Crystal, Space group, Functional, Remark, Harmonic average of the effective mass of holes over crystal directions [m_e]
KB2TaO6, R-3, r2SCAN, doubtful, 3.853
Rb5AuO2Te, P4/mmm, r2SCAN, doubtful, 2.217
CdAl2SeTe3, P1, r2SCAN, -, 0.756
Sr4Sb2O, I4mm, WC, -, 0.269
Hg2Zn2STe3, Pm, mBJ, -, 0.205
AgZn2AlTe4, I-42m, mBJ, -, 0.454
Na8SF6, R-3, PBEsol, doubtful, 8.101
RbAgSiF6, P312, r2SCAN, doubtful, 9.095